Relaxed structures from a DFT study of interstitial H in amorphous In-Sc oxide (In:Sc = 5:1)

They can include metastable forms and reference structures, such as a clean host or a free molecule. Learned potentials proposed many of the starting structures, and made any amorphous part.

A periodic cell (HIn50O90Sc10, charge +1), relaxed in r2SCAN:
151
Lattice="12.5214 0 0 0 12.5214 0 0 0 12.5214" pbc="T T T"
O 0.437 3.633 0.231
In 8.84 9.53 0.174
O 7.912 5.092 0.418
O 3.361 11.085 0.377
O 8.404 1.056 0.726
In 2.52 3.633 0.868
O 2.167 5.802 0.898
O 5.545 6.509 0.894
In 11.614 2.075 1
O 6.362 3.091 1.036
In 9.684 6.004 1.102
O 8.294 7.701 1.058
H 2.663 11.267 1.057
In 12.32 8.499 1.204
Sc 5.389 11.635 1.2
O 4.773 1.034 1.292
O 10.036 3.41 1.315
O 5.749 9.494 1.33
O 11.065 12.385 1.375
O 11.87 6.402 1.623
O 1.496 12.388 1.763
In 3.573 9.347 1.907
Sc 6.135 4.909 2.033
O 8.914 10.372 2.05
O 1.535 8.902 2.256
In 9.118 12.422 2.367
O 4.103 4.703 2.558
O 6.809 12.16 2.628
In 6.489 1.702 2.666
O 2.386 2.669 2.707
In 6.645 8.059 2.655
In 3.136 0.621 2.825
In 2.808 6.302 2.89
O 4.127 11.164 2.931
O 11.772 1.829 3.085
O 9.613 5.588 3.108
O 4.107 7.849 3.207
In 12.398 12.279 3.155
O 11.467 8.522 3.292
In 9.961 3.307 3.436
O 6.812 6.146 3.412
O 8.682 1.515 3.728
O 6.406 3.468 3.776
In 11.532 6.284 3.767
In 9.695 9.588 3.804
O 4.704 1.272 4.127
In 0.798 2.717 4.218
In 4.12 3.362 4.163
O 1.152 6.656 4.222
O 8.296 8.127 4.215
O 10.431 11.676 4.193
O 11.769 4.229 4.303
In 0.867 8.874 4.272
In 5.793 11.225 4.295
O 1.671 0.703 4.428
O 0.506 10.9 4.631
Sc 8.357 6.078 4.711
O 5.951 9.139 4.661
O 9.007 4.075 5.148
O 2.291 3.853 5.209
O 7.706 11.166 5.184
Sc 4.284 8.229 5.306
O 3.849 6.235 5.367
O 2.549 9.179 5.449
In 8.765 0.384 5.68
Sc 7.238 3.24 5.727
O 10.516 6.351 5.671
O 9.822 9.409 5.995
In 11.416 10.763 6.044
O 4.477 11.523 5.953
In 2.183 11.902 5.959
O 5.068 3.176 6.107
In 1.89 5.809 6.051
In 7.638 9.245 6.122
O 0.004 2.46 6.239
O 6.953 5.288 6.208
In 4.915 1.042 6.325
O 6.999 1.303 6.381
In 10.919 4.254 6.372
O 12.392 8.837 6.464
O 9.764 2.126 6.774
In 4.893 5.12 6.773
O 2.877 1.242 7.099
In 1.731 3.062 7.249
O 0.356 4.965 7.246
In 10.567 7.79 7.182
O 0.292 11.996 7.176
O 10.054 11.976 7.178
O 4.663 8.532 7.329
In 11.495 1.085 7.381
O 8.325 7.484 7.372
In 1.719 9.038 7.428
O 3.071 4.599 7.766
O 2.221 7.115 7.787
O 2.594 10.877 7.809
In 4.835 10.571 8.028
O 7.019 9.997 8.105
O 9.77 4.716 8.165
In 7.646 5.447 8.212
O 7.365 3.297 8.296
O 5.168 0.162 8.465
O 5.43 5.661 8.704
In 9.356 2.629 8.892
In 0.926 6.019 9.026
O 11.492 7.009 8.985
Sc 6.524 1.668 9.081
O 11.442 2.194 9.099
In 4.208 7.432 9.071
In 0.808 11.389 9.148
In 3.338 1.099 9.18
In 7.974 8.472 9.235
O 9.944 9.264 9.188
In 9.537 11.362 9.152
O 8.355 0.597 9.426
O 1.935 2.801 9.404
O 0.848 9.289 9.473
O 4.744 2.496 9.817
In 3.731 4.309 9.769
O 3.999 9.515 9.94
O 11.453 11.685 9.906
O 8.236 6.424 10.023
In 10.272 5.405 10.11
O 2.251 12.316 10.237
O 2.798 6.183 10.287
O 12.466 4.889 10.467
In 11.539 8.495 10.505
In 0.219 2.782 10.611
O 9.523 3.51 10.814
O 5.333 7.269 10.89
O 6.796 1.928 11.138
O 7.444 8.882 11.227
In 2.115 9.37 11.253
O 9.283 11.238 11.432
In 7.734 0.084 11.516
In 5.365 9.369 11.612
O 12.341 1.079 11.828
O 10.709 6.477 11.824
O 0.631 7.777 11.813
O 6.048 11.423 11.832
O 4.165 4.3 11.945
In 7.133 6.737 11.902
O 0.733 10.805 11.944
Sc 11.382 11.576 11.962
O 2.908 1.966 12.127
Sc 5 2.364 12.135
In 1.8 0.207 12.229
Sc 3.919 6.398 12.223
Sc 0.231 5.759 12.416
O 10.957 9.422 12.391
In 8.303 3.069 12.483
O 3.477 8.42 12.499

A periodic cell (HIn50O90Sc10, charge +1), relaxed in HSE06:
151
Lattice="12.5214 0 0 0 12.5214 0 0 0 12.5214" pbc="T T T"
O 0.416 3.628 0.205
In 8.849 9.541 0.168
O 7.931 5.1 0.421
O 3.38 11.086 0.392
O 8.263 1.069 0.832
In 2.484 3.622 0.839
O 2.166 5.782 0.893
O 5.538 6.468 0.853
In 11.625 2.063 1.004
O 6.313 3.136 0.974
O 8.297 7.714 1.047
In 9.673 6.029 1.116
H 2.687 11.271 1.067
In 12.335 8.479 1.18
Sc 5.398 11.601 1.23
O 4.796 1.01 1.276
O 10.014 3.328 1.344
O 5.74 9.461 1.354
O 11.046 12.402 1.378
O 11.894 6.408 1.621
O 1.504 12.395 1.76
In 3.568 9.334 1.908
Sc 6.132 4.916 2.025
O 8.915 10.364 2.053
O 1.52 8.936 2.237
In 9.12 12.406 2.408
In 6.49 1.681 2.556
O 4.122 4.727 2.596
O 2.39 2.681 2.687
In 6.687 8.074 2.668
O 6.791 12.142 2.678
In 3.143 0.62 2.814
In 2.796 6.292 2.872
O 4.125 11.153 2.935
O 11.812 1.817 3.078
O 9.647 5.598 3.101
In 12.413 12.27 3.149
O 4.066 7.843 3.213
O 11.491 8.5 3.286
In 9.982 3.267 3.446
O 6.847 6.156 3.39
O 6.459 3.424 3.682
O 8.746 1.468 3.804
In 11.564 6.258 3.754
In 9.739 9.56 3.782
O 4.689 1.294 4.111
In 4.091 3.35 4.131
In 0.806 2.711 4.223
O 1.162 6.649 4.215
O 8.309 8.143 4.213
In 0.868 8.889 4.249
O 10.48 11.604 4.152
O 11.766 4.208 4.307
In 5.778 11.217 4.321
O 1.687 0.715 4.419
O 0.531 10.915 4.644
Sc 8.393 6.082 4.688
O 5.957 9.137 4.686
O 9.021 4.073 5.119
O 2.283 3.859 5.199
Sc 4.272 8.223 5.295
O 7.659 11.213 5.271
O 3.859 6.246 5.404
O 2.532 9.143 5.422
Sc 7.215 3.258 5.595
O 10.535 6.349 5.657
In 8.722 0.415 5.755
O 5.078 3.208 6.027
In 1.899 5.809 6.046
O 9.83 9.419 5.982
In 11.418 10.777 6.037
O 4.46 11.561 5.95
In 2.171 11.943 5.963
In 7.659 9.265 6.124
O 0.017 2.461 6.248
O 6.987 5.262 6.197
In 4.919 1.07 6.309
O 6.987 1.385 6.425
In 10.914 4.263 6.372
O 12.387 8.872 6.488
O 9.772 2.147 6.812
In 4.914 5.117 6.763
O 2.893 1.271 7.095
In 1.736 3.078 7.244
O 0.359 4.961 7.237
In 10.574 7.795 7.154
O 0.28 12.022 7.18
O 10.06 11.991 7.185
O 4.524 8.565 7.338
In 11.494 1.107 7.378
O 8.358 7.492 7.377
In 1.75 9.029 7.397
O 3.104 4.573 7.753
O 2.159 7.097 7.773
O 2.575 10.885 7.781
In 4.815 10.579 8.021
O 6.943 9.916 8.085
O 9.788 4.717 8.178
In 7.656 5.439 8.208
O 5.158 0.166 8.461
O 7.375 3.321 8.45
O 5.448 5.709 8.661
In 9.356 2.641 8.919
In 0.879 6.038 9.012
O 11.462 7.05 8.996
Sc 6.527 1.669 9.105
O 11.414 2.123 9.143
In 4.211 7.438 9.072
In 0.828 11.386 9.124
In 3.34 1.108 9.165
In 7.98 8.474 9.232
O 9.911 9.32 9.224
In 9.582 11.409 9.191
O 1.919 2.805 9.397
O 8.355 0.582 9.456
O 0.881 9.3 9.464
O 4.731 2.5 9.818
In 3.692 4.303 9.757
O 11.493 11.602 9.945
O 8.231 6.429 10.019
O 3.999 9.522 9.963
In 10.25 5.413 10.125
O 2.228 12.352 10.216
O 2.806 6.195 10.254
O 12.459 4.886 10.443
In 11.566 8.58 10.459
In 0.206 2.774 10.602
O 9.524 3.506 10.841
O 5.335 7.276 10.887
O 6.777 1.889 11.153
O 7.456 8.877 11.228
In 2.122 9.353 11.25
O 9.304 11.289 11.491
In 7.724 0.081 11.564
In 5.372 9.356 11.616
O 12.357 1.073 11.84
O 0.607 7.771 11.782
O 4.1 4.292 11.914
O 10.712 6.399 11.862
In 7.132 6.734 11.899
O 6.083 11.378 11.88
O 0.761 10.789 11.962
Sc 11.409 11.569 11.992
Sc 4.978 2.368 12.114
In 1.811 0.188 12.222
O 2.908 1.943 12.15
Sc 3.911 6.39 12.199
Sc 0.201 5.753 12.396
O 10.963 9.412 12.382
In 8.289 3.077 12.492
O 3.472 8.411 12.502

A periodic cell (HIn50O90Sc10, charge +1), relaxed in r2SCAN:
151
Lattice="12.5214 0 0 0 12.5214 0 0 0 12.5214" pbc="T T T"
O 0.411 3.619 0.166
In 8.823 9.55 0.169
O 3.572 10.994 0.231
O 7.852 5.1 0.445
O 8.615 1.095 0.658
In 2.511 3.658 0.711
O 2.152 5.792 0.849
O 5.503 6.489 0.921
In 11.573 2.041 0.976
O 6.394 3.04 1.093
In 9.66 5.99 1.113
O 8.277 7.707 1.05
In 12.293 8.51 1.176
Sc 5.377 11.638 1.15
O 10.062 3.467 1.314
O 5.744 9.51 1.334
O 4.732 1.044 1.356
O 11.077 12.319 1.429
O 11.869 6.423 1.636
O 1.436 0.205 1.813
In 3.453 9.475 1.823
Sc 6.112 4.89 2.016
H 1.551 1.823 2.072
O 8.897 10.378 2.058
O 1.449 9.015 2.245
In 9.099 12.43 2.351
O 2.007 2.622 2.473
O 4.001 4.561 2.531
In 6.588 8.054 2.623
O 6.807 12.199 2.63
In 6.465 1.725 2.775
In 2.807 6.287 2.822
In 3.205 0.539 2.91
O 4.139 11.165 2.972
O 11.713 1.837 3.097
O 9.589 5.59 3.117
O 3.997 7.913 3.141
In 12.354 12.287 3.178
O 11.433 8.535 3.316
In 9.948 3.316 3.432
O 6.742 6.15 3.405
O 8.668 1.526 3.702
O 6.424 3.52 3.85
In 11.515 6.312 3.767
In 9.649 9.595 3.825
O 4.657 1.389 4.168
O 1.165 6.656 4.198
O 8.272 8.102 4.227
In 0.724 2.726 4.272
In 4.255 3.488 4.311
O 11.753 4.253 4.316
In 0.845 8.885 4.26
In 5.828 11.179 4.285
O 10.403 11.706 4.253
O 1.706 0.756 4.452
O 5.926 9.1 4.65
O 0.508 10.932 4.633
Sc 8.312 6.063 4.689
O 7.74 11.092 5.141
O 2.308 3.81 5.155
O 9.019 4.083 5.163
Sc 4.248 8.198 5.239
O 3.886 6.163 5.307
O 2.533 9.176 5.427
In 8.79 0.33 5.64
O 10.512 6.366 5.68
Sc 7.323 3.217 5.874
O 4.498 11.538 5.932
In 1.904 5.786 6.016
O 9.813 9.405 6.004
In 2.18 11.924 5.966
In 7.621 9.191 6.126
In 11.417 10.752 6.06
O 5.14 3.18 6.238
O 6.974 5.306 6.242
O 7.013 1.242 6.298
O 12.519 2.472 6.272
In 4.923 1.042 6.363
In 10.915 4.294 6.374
O 12.396 8.852 6.477
O 9.733 2.121 6.768
In 4.93 5.166 6.813
O 2.884 1.234 7.141
O 0.372 4.955 7.224
In 10.558 7.8 7.192
O 0.295 12.015 7.17
O 10.06 11.967 7.2
In 1.749 3.052 7.262
O 4.611 8.499 7.289
In 11.473 1.087 7.369
O 8.322 7.483 7.409
In 1.748 9.019 7.409
O 3.093 4.591 7.736
O 2.211 7.086 7.753
O 2.607 10.874 7.783
In 4.835 10.557 8.001
O 6.967 9.962 8.074
O 7.378 3.272 8.247
O 9.775 4.71 8.173
In 7.667 5.46 8.245
O 5.18 0.167 8.477
O 5.447 5.665 8.749
In 9.37 2.619 8.903
In 0.92 6.018 9.016
O 11.492 7.028 8.993
Sc 6.526 1.666 9.119
O 11.434 2.117 9.134
In 4.222 7.45 9.08
In 0.856 11.395 9.116
In 3.343 1.095 9.239
O 9.927 9.27 9.166
In 9.588 11.374 9.184
In 7.955 8.494 9.256
O 8.38 0.61 9.425
O 1.949 2.804 9.41
O 0.898 9.293 9.461
O 4.761 2.498 9.826
In 3.749 4.308 9.75
O 4.013 9.514 9.91
O 11.52 11.546 9.938
O 8.238 6.44 10.05
In 10.287 5.407 10.111
O 2.815 6.174 10.26
O 2.258 12.285 10.27
O 12.463 4.861 10.428
In 11.563 8.576 10.459
In 0.24 2.717 10.633
O 9.494 3.528 10.802
O 5.327 7.31 10.911
O 6.815 1.948 11.161
O 7.41 8.921 11.233
In 2.128 9.356 11.254
O 9.339 11.244 11.425
In 7.828 0.127 11.519
In 5.307 9.463 11.638
O 0.593 7.758 11.771
O 6.166 11.484 11.841
O 12.368 1.02 11.861
O 4.19 4.284 11.935
O 10.696 6.401 11.862
In 7.113 6.772 11.916
Sc 11.45 11.581 11.998
O 2.946 1.899 12.1
O 0.768 10.736 12.074
Sc 5.017 2.34 12.168
Sc 3.913 6.415 12.196
Sc 0.176 5.755 12.393
O 10.932 9.402 12.369
In 2.04 12.498 12.352
In 8.316 3.098 12.498
O 3.424 8.36 12.507

A periodic cell (HIn50O90Sc10, charge +1), relaxed in HSE06:
151
Lattice="12.5214 0 0 0 12.5214 0 0 0 12.5214" pbc="T T T"
O 3.412 8.344 0.002
O 0.398 3.612 0.128
In 8.843 9.563 0.154
O 3.623 10.984 0.257
O 7.861 5.096 0.449
O 8.51 1.091 0.711
In 2.475 3.647 0.678
O 2.148 5.772 0.846
O 5.503 6.45 0.896
In 11.597 2.041 0.98
O 8.292 7.716 1.038
O 6.368 3.062 1.081
In 9.641 5.993 1.135
In 12.295 8.489 1.158
Sc 5.416 11.604 1.192
O 10.053 3.407 1.333
O 4.769 1.014 1.359
O 5.744 9.47 1.365
O 11.083 12.32 1.442
O 11.893 6.431 1.639
O 1.463 0.213 1.799
In 3.444 9.464 1.83
Sc 6.107 4.894 2.026
H 1.583 1.822 2.079
O 8.91 10.373 2.053
O 1.412 9.092 2.224
In 9.105 12.422 2.359
O 2.008 2.639 2.459
O 4.016 4.582 2.565
In 6.662 8.068 2.633
In 6.465 1.713 2.741
O 6.807 12.187 2.689
In 2.786 6.262 2.815
In 3.229 0.513 2.902
O 4.155 11.145 2.982
O 11.753 1.83 3.089
O 9.619 5.592 3.119
O 3.923 7.906 3.151
In 12.373 12.289 3.164
O 11.44 8.52 3.322
In 9.961 3.293 3.439
O 6.783 6.161 3.384
O 8.703 1.509 3.715
O 6.426 3.496 3.825
In 11.537 6.295 3.762
In 9.682 9.595 3.819
O 4.653 1.392 4.159
O 1.161 6.656 4.192
O 8.286 8.123 4.217
In 0.834 8.912 4.236
In 0.742 2.72 4.272
In 4.247 3.466 4.297
O 11.748 4.23 4.329
In 5.822 11.159 4.321
O 10.384 11.691 4.255
O 1.738 0.748 4.434
O 0.478 10.956 4.635
Sc 8.338 6.067 4.68
O 5.92 9.079 4.688
O 2.311 3.821 5.143
O 9.01 4.087 5.139
Sc 4.211 8.204 5.217
O 7.708 11.101 5.208
O 3.874 6.189 5.346
O 2.511 9.207 5.381
In 8.786 0.328 5.635
O 10.523 6.365 5.672
Sc 7.299 3.236 5.827
O 4.497 11.563 5.941
In 1.885 5.777 6.009
O 9.824 9.412 5.997
In 2.17 11.963 5.98
In 7.639 9.189 6.128
In 11.419 10.763 6.076
O 5.142 3.195 6.21
O 6.982 5.312 6.233
O 7.028 1.271 6.27
O 0.056 2.434 6.263
In 4.946 1.051 6.357
In 10.895 4.297 6.37
O 12.405 8.892 6.508
O 9.779 2.164 6.771
In 4.929 5.17 6.805
O 2.908 1.256 7.135
O 0.351 4.924 7.215
In 10.571 7.807 7.17
O 0.293 12.026 7.195
O 10.068 11.995 7.207
In 1.763 3.062 7.258
O 4.399 8.539 7.312
In 11.486 1.106 7.353
O 8.349 7.49 7.408
In 1.815 9.01 7.373
O 3.11 4.576 7.732
O 2.103 7.053 7.715
O 2.604 10.896 7.767
In 4.808 10.567 8.003
O 6.866 9.856 8.052
O 9.777 4.72 8.185
In 7.668 5.462 8.233
O 7.379 3.275 8.263
O 5.188 0.187 8.475
O 5.456 5.715 8.713
In 9.366 2.631 8.896
In 0.849 6.04 8.994
O 11.45 7.086 9.014
Sc 6.521 1.686 9.145
In 4.233 7.465 9.104
In 0.904 11.382 9.111
In 3.351 1.121 9.221
O 11.397 2.03 9.166
O 9.873 9.327 9.173
In 9.636 11.425 9.215
In 7.952 8.492 9.255
O 8.38 0.61 9.441
O 1.929 2.81 9.409
O 0.972 9.284 9.442
In 3.713 4.32 9.742
O 4.75 2.525 9.819
O 4.027 9.525 9.946
O 8.22 6.441 10.043
O 11.572 11.346 9.967
In 10.252 5.423 10.124
O 2.824 6.202 10.232
O 2.245 12.349 10.257
O 12.441 4.862 10.399
In 11.592 8.727 10.386
In 0.212 2.711 10.609
O 9.454 3.528 10.793
O 5.332 7.318 10.927
O 6.787 1.922 11.172
O 7.429 8.913 11.238
In 2.126 9.302 11.255
In 7.825 0.126 11.534
O 9.377 11.296 11.454
O 0.549 7.76 11.739
In 5.317 9.455 11.659
O 12.32 1.025 11.847
O 4.139 4.278 11.914
O 10.683 6.294 11.911
In 7.115 6.769 11.923
O 6.226 11.43 11.899
Sc 11.492 11.581 12.025
O 2.967 1.877 12.133
O 0.819 10.739 12.06
Sc 5.009 2.345 12.178
Sc 3.912 6.404 12.193
Sc 0.144 5.755 12.371
O 10.946 9.404 12.362
In 2.107 12.463 12.353
In 8.312 3.094 12.509

A periodic cell (HIn50O90Sc10, charge -1), relaxed in r2SCAN:
151
Lattice="12.5214 0 0 0 12.5214 0 0 0 12.5214" pbc="T T T"
O 3.415 8.307 0.025
O 0.399 3.546 0.14
In 8.798 9.487 0.121
O 3.521 10.944 0.204
O 7.859 5.06 0.387
O 8.504 1.072 0.64
In 2.445 3.552 0.827
O 2.132 5.721 0.844
In 11.582 2.007 0.949
O 5.542 6.499 0.893
O 8.28 7.65 1.012
O 6.344 3.058 1.081
In 9.661 5.918 1.098
In 12.361 8.415 1.137
Sc 5.317 11.637 1.124
O 4.721 1.032 1.304
O 10.031 3.415 1.285
O 5.728 9.508 1.307
O 11.006 12.364 1.517
O 11.916 6.321 1.603
In 3.465 9.486 1.85
O 1.373 0.03 1.873
Sc 6.098 4.9 2.045
O 8.728 10.324 1.983
O 1.572 8.645 2.281
In 8.979 12.367 2.276
O 4.097 4.832 2.626
In 6.545 8.037 2.601
O 6.758 12.192 2.58
In 6.441 1.719 2.735
O 2.423 2.728 2.733
In 2.742 6.452 2.763
In 3.096 0.633 2.864
O 4.107 11.208 2.947
O 11.814 1.974 3.013
O 9.615 5.572 3.101
O 4.125 7.944 3.158
O 11.498 8.403 3.245
In 12.32 12.414 3.339
In 9.989 3.262 3.412
O 6.8 6.15 3.399
O 8.679 1.467 3.641
In 11.552 6.263 3.737
In 9.695 9.451 3.672
H 10.562 11.007 3.656
O 6.414 3.495 3.816
O 4.67 1.325 4.138
In 0.82 2.792 4.222
In 4.134 3.439 4.178
O 8.278 8.092 4.185
O 11.778 4.26 4.315
O 1.176 6.641 4.253
In 0.83 8.853 4.289
In 5.825 11.238 4.27
O 1.657 0.768 4.508
O 0.515 10.877 4.619
Sc 8.351 6.051 4.685
O 5.975 9.169 4.683
O 10.965 0.169 5.101
O 9.034 4.052 5.111
O 7.815 11.178 5.06
O 2.326 3.857 5.263
Sc 4.293 8.238 5.268
O 3.902 6.256 5.424
O 2.548 9.175 5.42
In 8.839 0.389 5.691
O 10.515 6.369 5.665
Sc 7.299 3.215 5.792
O 9.858 9.401 5.929
O 4.511 11.543 5.93
In 2.174 11.905 5.968
O 5.104 3.176 6.136
In 1.932 5.82 6.067
In 7.694 9.273 6.07
In 11.398 10.793 6.07
O 6.995 5.27 6.212
In 4.908 1.06 6.337
O 7.002 1.254 6.293
O 0.007 2.599 6.261
In 10.945 4.309 6.369
O 12.417 8.864 6.514
O 9.664 2.174 6.811
In 4.93 5.113 6.804
In 11.45 1.067 7.093
O 2.881 1.232 7.151
In 10.572 7.81 7.184
O 0.318 11.987 7.222
In 1.749 3.061 7.284
O 0.375 5.034 7.265
O 4.573 8.543 7.317
O 8.338 7.483 7.351
In 1.802 9.038 7.416
O 10.007 11.907 7.359
O 3.111 4.57 7.8
O 2.24 7.106 7.821
O 2.648 10.902 7.799
O 6.97 9.959 8.023
In 4.856 10.567 7.998
O 9.796 4.703 8.167
In 7.676 5.436 8.213
O 7.366 3.276 8.286
O 5.177 0.162 8.482
O 5.484 5.696 8.703
In 9.406 2.561 8.894
O 11.493 7.081 9.026
Sc 6.517 1.683 9.126
O 11.449 1.884 9.062
In 0.897 6.074 9.062
In 4.21 7.415 9.075
In 0.836 11.402 9.128
In 3.323 1.028 9.242
In 7.925 8.469 9.197
O 9.872 9.243 9.173
In 9.619 11.369 9.281
O 1.924 2.743 9.426
O 8.343 0.601 9.468
O 1 9.294 9.469
O 4.715 2.461 9.842
In 3.658 4.247 9.809
O 4.026 9.49 9.934
O 8.24 6.423 10.018
In 10.284 5.407 10.094
O 11.562 11.164 10.093
O 2.795 6.14 10.297
O 2.225 12.244 10.325
O 12.444 4.796 10.387
In 11.602 8.734 10.414
In 0.166 2.64 10.574
O 9.559 3.467 10.787
O 5.303 7.257 10.908
O 6.785 1.967 11.163
O 7.387 8.893 11.183
In 2.174 9.373 11.281
In 7.758 0.099 11.502
O 9.329 11.252 11.475
In 5.305 9.405 11.647
O 0.577 7.723 11.713
O 12.326 0.925 11.835
O 6.103 11.46 11.802
O 10.703 6.295 11.878
In 7.112 6.73 11.883
O 4.128 4.238 11.973
O 2.888 1.858 12.133
Sc 11.444 11.493 12.142
Sc 4.977 2.331 12.171
Sc 3.903 6.359 12.22
O 0.75 10.621 12.237
Sc 0.181 5.69 12.352
O 10.915 9.343 12.43
In 1.974 12.475 12.416
In 8.295 3.068 12.462

A periodic cell (HIn50O90Sc10, charge -1), relaxed in HSE06:
151
Lattice="12.5214 0 0 0 12.5214 0 0 0 12.5214" pbc="T T T"
O 3.401 8.288 0.04
O 0.385 3.545 0.127
In 8.809 9.484 0.078
O 3.551 10.933 0.232
O 7.877 5.045 0.366
O 8.387 1.059 0.703
In 2.403 3.535 0.847
O 2.127 5.703 0.863
O 5.541 6.459 0.872
In 11.602 1.997 0.958
O 8.283 7.644 0.972
O 6.307 3.078 1.058
In 9.641 5.93 1.094
In 12.355 8.407 1.127
Sc 5.345 11.594 1.159
O 4.755 0.994 1.304
O 10.024 3.349 1.295
O 5.719 9.463 1.327
O 11.015 12.361 1.527
O 11.936 6.336 1.6
O 1.391 0.045 1.863
In 3.455 9.476 1.857
O 8.739 10.302 1.939
Sc 6.087 4.892 2.041
O 1.543 8.686 2.27
In 8.986 12.339 2.288
In 6.595 8.024 2.581
O 6.759 12.16 2.633
In 6.447 1.69 2.673
O 4.107 4.853 2.677
O 2.426 2.73 2.751
In 2.735 6.444 2.759
In 3.112 0.619 2.861
O 11.852 1.974 3.012
O 4.118 11.192 2.958
O 9.655 5.583 3.08
O 4.08 7.941 3.174
O 11.488 8.408 3.239
In 12.328 12.425 3.332
In 10.017 3.227 3.403
O 6.853 6.145 3.356
O 8.702 1.445 3.645
In 9.708 9.456 3.648
O 6.431 3.465 3.747
In 11.578 6.248 3.721
H 10.346 11.118 3.705
O 4.667 1.344 4.123
In 4.122 3.429 4.168
O 8.279 8.111 4.169
In 0.836 2.777 4.251
O 11.797 4.244 4.318
O 1.183 6.656 4.251
In 0.816 8.873 4.277
In 5.819 11.214 4.304
O 1.672 0.741 4.504
O 0.426 10.873 4.577
Sc 8.393 6.054 4.652
O 5.963 9.152 4.739
O 10.969 0.182 5.118
O 9.061 4.046 5.06
O 7.764 11.197 5.159
O 2.334 3.874 5.277
Sc 4.255 8.263 5.256
O 2.527 9.256 5.375
O 3.898 6.291 5.489
Sc 7.281 3.238 5.645
O 10.553 6.353 5.648
In 8.847 0.402 5.691
O 9.886 9.403 5.909
O 4.509 11.586 5.938
In 2.185 11.936 5.992
O 5.119 3.213 6.084
In 1.928 5.832 6.063
In 7.72 9.269 6.07
In 11.403 10.807 6.085
O 7.048 5.247 6.155
In 4.948 1.089 6.319
O 7.026 1.317 6.257
O 0.046 2.582 6.279
In 10.951 4.287 6.358
O 12.455 8.89 6.537
O 9.7 2.2 6.815
In 4.96 5.121 6.817
In 11.456 1.071 7.1
O 2.92 1.269 7.138
In 10.616 7.809 7.14
O 0.325 11.996 7.231
In 1.78 3.088 7.285
O 0.404 5.009 7.267
O 8.419 7.497 7.339
O 4.331 8.634 7.334
In 1.894 9.04 7.4
O 10.011 11.918 7.375
O 2.187 7.078 7.815
O 2.647 10.948 7.812
O 3.206 4.516 7.876
O 6.89 9.843 8
In 4.852 10.588 7.986
O 9.824 4.704 8.164
In 7.729 5.458 8.153
O 7.362 3.313 8.399
O 5.2 0.177 8.472
O 5.65 5.989 8.515
In 9.383 2.571 8.886
O 11.468 7.107 9.022
O 11.403 1.857 9.072
In 0.85 6.099 9.052
In 4.207 7.417 9.079
In 0.857 11.384 9.127
In 3.334 0.996 9.202
Sc 6.501 1.721 9.18
In 7.941 8.448 9.188
O 9.842 9.296 9.231
In 9.652 11.413 9.309
O 1.863 2.701 9.43
O 8.324 0.601 9.491
O 1.026 9.289 9.458
O 4.666 2.441 9.89
In 3.445 4.138 9.916
O 8.262 6.417 10.008
O 4.022 9.473 9.974
In 10.263 5.397 10.104
O 11.59 11.155 10.098
O 2.788 6.127 10.289
O 2.212 12.285 10.317
O 12.445 4.798 10.376
In 11.611 8.773 10.386
In 0.092 2.632 10.565
O 9.566 3.447 10.793
O 5.289 7.227 10.919
O 6.764 1.948 11.192
O 7.382 8.868 11.172
In 2.167 9.329 11.282
In 7.747 0.089 11.52
O 9.354 11.292 11.496
O 0.555 7.721 11.7
In 5.306 9.379 11.661
O 12.289 0.934 11.835
O 6.145 11.404 11.849
O 10.708 6.233 11.896
In 7.109 6.706 11.86
O 4.057 4.219 11.993
Sc 11.467 11.497 12.146
O 2.885 1.844 12.193
Sc 4.956 2.318 12.188
Sc 3.899 6.348 12.214
O 0.78 10.631 12.212
Sc 0.169 5.686 12.348
O 10.928 9.346 12.415
In 2.015 12.445 12.417
In 8.294 3.053 12.464
